Calculated properties

Task: estimate the RPBE result for Al diffusion along the Σ19 (331)[1-10] symmetric tilt grain boundary in fcc Cu (remark: the same calculation in r2SCAN missed its lab check).
Answer: E(substitutional Al) − E(most stable Al state there) 0.00 eV, excess energy of the Al_Cu–V_Cu defect complex over the most favorable Al state there 0.64 eV and Al interstitial(cy) energy relative to the Al ground-state configuration there 0.70 eV